First-principles data

Within HSE06 on r2SCAN geometries, an O atom (bonded to 1 In, 1 Ga and 1 Zn; 3.32 Å from the defect) at an O vacancy (charge +2; the missing O was bonded to 1 In, 2 Ga and 1 Zn; nearest metals Ga at 2.3 Å, In at 2.4 Å, Ga at 2.5 Å, Ga at 2.8 Å and Zn at 2.9 Å) in amorphous InGaZnO4 (remark: such values missed their lab check; a learned potential made the glass) is found to have a ¹⁷O quadrupole coupling constant (C_Q) of 5.48 MHz.